Computed values

Formula & Case & Method & Remark & Total ionization cross section at an incident electron energy of 200 eV [Å²] & Total ionization cross section at an incident electron energy of 500 eV [Å²] & Total ionization cross section at an incident electron energy of 1000 eV [Å²] \\
\hline
gaseous NCO & name: the neutral radical of the isocyanato ligand & binary-encounter-Bethe (BEB) theory on G0W0 levels//ωB97X-D3(BJ) & not checked against measurements & 3.80 & 2.38 & 1.48 \\
gaseous ZrF2Cl2 & name: dichlorodifluorozirconium & binary-encounter-Bethe (BEB) theory on G0W0 levels//ωB97X-D3(BJ) & not checked against measurements & 10.2 & 6.22 & 3.83 \\